Calculated properties

LDA+SOC gives PdGeSe4 (P2/m) a computed E_gap of 0.00 eV.
HSEsol gives KBeSb (P-6m2) a computed E_gap of 1.19 eV.
LDA gives MnPd2Pb (Fm-3m) (-1.2% isotropic strain within the (001) plane) a computed E_gap of 0.00 eV.
N12-SX predicts that Sn3Se4TeS (Cm) (on the lattice of Pt3Se4TeS) has a computed E_gap of 0.00 eV.
LAK predicts that ZrCr2Mn (F-43m) (with the lattice vectors of TiCr2Mn) (remark: doubtful) has a computed E_gap of 0.00 eV.
PBEsol predicts that ZnHfO3 (R3c) (with the lattice vectors of ZnGeO3) has a computed E_gap of 4.13 eV.
HISS gives SrCu3Zn2 (P6/mmm) (with the lattice vectors of SrRh3Zn2) a computed E_gap of 0.00 eV.
MVS predicts that MoWO6 (Pma2) has a computed E_gap of 1.87 eV.
HISS+SOC predicts that PtAu3 (C2/m) (+2.4% isotropic strain within the (001) plane) has a computed E_gap of 0.00 eV.
HSE06+D3(BJ) gives BSe (R-3m) (at 1.5 GPa) a computed E_gap of 2.28 eV.
QSGW gives B2NP (R3m) a computed E_gap of 1.31 eV.
LDA gives Ga2SbN2As (P3m1) (with the lattice vectors of Ga2AlN2As) a computed E_gap of 0.00 eV.